First-principles data

indium phosphide, cadmium substituting for indium adjacent to cadmium substituting for indium, charge -1, spin 1/2, about C2v symmetry, nucleus: In with 4 P at 2.55 to 2.57 Å, 6.4 Å from the atom with the most spin, mean of 2 alike / r2SCAN on HSE06 geometries (remark: probably depends on the cell's size) / Voronoi atomic spin population ρ: 0.006 electrons
ring-opening step cyclo[C(O)CCCHCHCH]* -> CCCHCHCHCO* on the Ir(100) surface / RPBE//rev-vdW-DF2 / ETS − EIS, with the adsorbed reactant as initial state: 0.70 eV
reaction MoF₆ (gas) + 21/2 SiH₂I₂ (gas) → MoSi₂ (solid) + 3/2 SiF₄ (gas) + 7 SiHI₃ (gas) + 7 H₂ (gas) / r2SCAN+rVV10//rev-vdW-DF2 (remark: this method missed its lab check, putting depositions too far uphill) / electronic contribution to the reaction energy: -8.57 eV / Gibbs free energy change at 200 °C for gaseous reactants and products each at 1 bar: -10.22 eV / Gibbs free energy change at 300 °C for gaseous reactants and products each at 1 bar: -10.52 eV / Gibbs free energy change at 400 °C for gaseous reactants and products each at 1 bar: -10.85 eV
Ga_Al defect in the topmost plane of the Al-terminated (100) surface of NiAl / r2SCAN+rVV10 on rescaled rev-vdW-DF2 geometries (remark: the same calculation in rev-vdW-DF2 missed its lab check on pure metals) / segregation energy relative to the equivalent site 5.7 Å below the surface (negative if this site is favored): -0.38 eV
zircon-type ZrSiO₄, nitrogen substituting for oxygen adjacent to nitrogen substituting for oxygen, charge +1, spin 1/2, about C1 symmetry, nucleus: Zr with 6 O at 2.06 to 2.42 Å and 2 N at 2.16 to 2.25 Å, 2.16 Å from the atom with the most spin / r2SCAN on HSE06 geometries (remark: a lower, rearranged state exists; the isotropic part lacks core polarization; in a test radical the isotropic part was over 25% off the all-electron value) / ⁹¹Zr anisotropic hyperfine coupling constant b (A∥ = a + 2b): -2.53 MHz
baddeleyite (zirconia), lanthanum substituting for zirconium adjacent to the hydrogen interstitial, charge state -1, total spin 1/2, approximate point group C1 / r2SCAN on HSE06 geometries (remark: this charge is never the stable one) / sum of H atomic spin populations: 0.02 electrons / sum of La atomic spin populations: 0.01 electrons / sum of O atomic spin populations: 0.32 electrons / sum of Zr atomic spin populations: 0.66 electrons
reaction Al(N(CH3)2)2(Cp)* → Al(N(CH3)2)(Cp)* + N(CH3)2* on Al-terminated D023-ZrAl3(110) / optB88-vdW//rev-vdW-DF2 (remark: this method puts whole depositions too far uphill) / ΔE of reaction with adsorbates at infinite separation: -0.52 eV
Th diffusion along the coincidence interface of Ir(111) with N-terminated wurtzite AlN(000-1), 4:3 heterointerface supercell, azimuthal angle 30°, misfit strain of 1% and 1% accommodated in AlN / GGA-PBEsol (remark: the same calculation in r2SCAN missed its lab check; an idealized interface) / energy of substitutional Th above the most favourable Th configuration there: 0.33 eV / energy difference between the substitutional Th–vacancy pair on Ir sites and the most stable state of Th there: 0.00 eV / excess energy of interstitial or interstitialcy Th over the most favorable Th state there: 0.70 eV
amorphous oxide of In and Ga in the atomic ratio 2:1, O atom (bonded to 3 In and 1 Ga; 2.78 Å from the defect) at interstitial H (charge -1; as H on metal; nearest metals In at 2.0 Å, In at 2.0 Å, Ga at 3.0 Å, Ga at 3.2 Å and In at 3.5 Å) / r²SCAN (remark: such values missed their lab check; a learned potential made the glass; usually not the lowest form at this charge; includes a lasting rearrangement of the glass) / ¹⁷O quadrupolar coupling constant C_Q: 2.48 MHz / asymmetry ηQ of the quadrupole coupling tensor: 0.65
uncovered (110) surface of TiO₂ with the rutile structure, ordered monolayer of the carboxylic acid C3H6O2 (R-COOH → RCOO* + H*, R = ethyl, H* on a surface anion), 3.49 molecules/nm², 2 per cell / BEEF-vdW on rev-vdW-DF2 geometries (remark: this kind of calculation missed its lab check; sensitive to the slab's thickness; such changes were mostly too negative; protons moved, so the layer isn't quite the equation's product) / ΔWF upon coating (vacuum-level offset, band bending not included): -1.81 eV
amorphous In-Ga-Zn-O (In:Ga:Zn = 1:2:1), O atom (bonded to 2 In and 2 Zn at 1.90 to 2.22 Å), defect-free, melt-quenched sample 5 / r²SCAN (remark: such values missed their lab check; a learned potential made the glass; the sign means little, as η is near 1) / ¹⁷O quadrupolar coupling constant C_Q: -1.30 MHz / asymmetry ηQ of the quadrupole coupling tensor: 0.94
intermediate species in the vapor-phase reaction between RhCl(PF₃)₂ and SiHCl₃ that yields Rh(SiCl₃)(PF₃)₂ and HCl, S = 0, its only reacting bonds being the original Rh–Cl and the newly formed Rh–Si / r2SCAN-D4//ωB97X-D3(BJ) (remark: not checked against measurements) / 298 K enthalpy referenced to the isolated reactants: -102.1 kJ/mol